| formula | system | method | remark | top zone-centre optical mode [1/cm] |
|---|---|---|---|---|
| alpha-AuO2F6 | at 1 GPa | rVV10 | without LO-TO splitting | 1656 |